Q: What does PET-OMat-S (machine-learned potential) give for an I substitutional on Se in monoclinic BiSc₄Te₂Se (P2/m) (1/4 substitution)?
A: The substitutional energy is 1.94 eV.

Task: estimate the HSE06 result for a Sb substitutional on Pb in orthorhombic yttrium copper lead sulfide (YCuPbS₃) (Pnma) (1/8 substitution) (remark: doubtful: the cells may differ in a second way, such as a distortion that only some of them made, so their differences needn't come from the stated change).
Answer: substitutional energy 1.93 eV

Q: What does MS1 give for a Cd substitutional on Sb in famatinite (Cu₃SbS₄) (1/4 substitution) (remark: doubtful: it includes the strain energy of another functional's geometry)?
A: The substitutional energy is -0.25 eV.

Task: estimate the PET-OMat-S (machine-learned potential) result for a Ca substitutional on Sn in 4H-stannic sulfide (1/8 substitution) (remark: doubtful: it includes the strain energy of another functional's geometry).
Answer: substitutional energy -0.07 eV

Q: What does PBEsol give for a Cd substitutional on In (13-fold site) in rhombohedral intermetallic In₈GaSn₆ (R-3) (1/16 substitution)?
A: The substitutional energy is 0.07 eV.

Task: estimate the r2SCAN result for Sn substituting for Sb (10-fold site) in RbKAuSb (Amm2) (1 in 8).
Answer: substitutional energy 1.30 eV

Q: What does PET-OMAD-S (machine-learned potential) give for a Ti substitutional on Ta in tetragonal ditantalum silicide (Ta₂Si) (I4/mcm) (1/16 substitution)?
A: The substitutional energy is -0.30 eV.

Task: estimate the MACE-MPA-0 (machine-learned potential) result for Sb substituting for Cr in CrGaAl2 (I4/mmm) (1 in 8).
Answer: substitutional energy 2.45 eV

Task: estimate the LDA result for a Te substitutional on Se (4-fold site) in tetragonal cobalt gallium selenide (Co₄GaSe₈) (I-4m2) (1/16 substitution) (remark: doubtful: it includes the strain energy of another functional's geometry).
Answer: substitutional energy 0.55 eV

Task: estimate the N12 result for a Zr substitutional on Ti in Heusler AlCu₂Ti (1/8 substitution).
Answer: substitutional energy -0.16 eV

Task: estimate the HSE06 result for a Sc substitutional on Al in chalcopyrite silver aluminium diselenide (1/10 substitution).
Answer: substitutional energy -1.53 eV

Task: estimate the MS-PBEl result for a S substitutional on Te (3-fold site) in Chevrel-phase Mo₃Te₄ (1/16 substitution) (remark: doubtful: it includes the strain energy of another functional's geometry).
Answer: substitutional energy -0.54 eV

Task: estimate the HSE06 result for Na substituting for Rb in Cs3RbK2Bi2 (P3m1) (1 in 4) (remark: doubtful: it includes the strain energy of another functional's geometry).
Answer: substitutional energy 0.29 eV

Q: What does r2SCAN+SOC give for a Zr substitutional on Hf in rhombohedral hafnium oxide (Hf₆O) (R-3) (1/24 substitution) (remark: doubtful: it includes the strain energy of another functional's geometry)?
A: The substitutional energy is -0.02 eV.

Q: What does PBEsol give for a Sc substitutional on Ta in hexagonal barium tantalum oxide (Ba₄Ta₂O₉) (P6₃/m) (1/4 substitution)?
A: The substitutional energy is 4.56 eV.

Task: estimate the MACE-MPA-0 (machine-learned potential) result for a Cl substitutional on S (site 5 of 5) in trigonal Zn₅HgS₅Se (P3m1) (1/20 substitution).
Answer: substitutional energy 0.01 eV

Q: What does HSE06 give for a Se substitutional on C (4-fold site) in rhombohedral Al₈C₃N₄ (R-3m) (1/12 substitution)?
A: The substitutional energy is 0.93 eV.

Task: estimate the PBEsol result for a Se substitutional on Mg in magnesium metasilicate ilmenite (1/14 substitution).
Answer: substitutional energy 8.22 eV

Q: What does HSE06 give for V substituting for Pt in PtTe (R-3m) (1 in 14) (remark: doubtful: it includes the strain energy of another functional's geometry)?
A: The substitutional energy is 0.62 eV.

Task: estimate the LDA result for a Ca substitutional on Mg in tetragonal intermetallic Mg₂In₉Sn (P4/mmm) (1/4 substitution) (remark: doubtful: it includes the strain energy of another functional's geometry).
Answer: substitutional energy -1.25 eV

Task: estimate the PBEsol result for a P substitutional on As (site 1 of 3) in rhombohedral ordered AlAs₀.₆Sb₀.₄ (R3m) (1/21 substitution).
Answer: substitutional energy -0.14 eV

Q: What does PBEsol give for an As substitutional on Si (site 3 of 5) in monoclinic Si₅C (P2/m) (1/20 substitution)?
A: The substitutional energy is -0.20 eV.

Q: What does BEEF-vdW give for a Sn substitutional on vanadium in orthorhombic magnesium orthovanadate (Mg₃V₂O₈) (Cmce) (1/4 substitution) (remark: doubtful: it includes the strain energy of another functional's geometry)?
A: The substitutional energy is 5.59 eV.

Task: estimate the r2SCAN result for a N substitutional on O (site 2 of 2) in jimboite (Mn₃B₂O₆) (1/24 substitution) (remark: not the ground state).
Answer: substitutional energy 3.42 eV